DFT results

At the PBEsol+DMFT level, MgO$_{3}$V (space group Cmcm, no. 63) (-2% uniaxial strain along [001]) shows a calculated band gap of 1.30 eV. According to r2SCAN+SOC, HfMn$_{3}$Nb$_{2}$ (space group P4/mmm, no. 123) has a density of states within about 0.2 eV of the Fermi level of 0.560 states/eV per atom, a largest spin moment on one atom of 0.323 μB and a largest orbital moment on one atom, in size of 0.008 μB.